compound; symmetry; system; functional; result
NbC; -; (001) film, about 11 Å thick, with Mo for the outermost Nb; PBE; "mean distance to the nearest neighbour 2.164 Å; height between the outermost atoms 9.049 Å; distance from a replaced site to the nearest atom of the rest of the film 2.044 Å"
YTiGe; No. 129; neutral missing yttrium atom, 24-atom cell; rev-vdW-DF2; density of states within about 0.4 eV of the Fermi level 1.131 states/eV per atom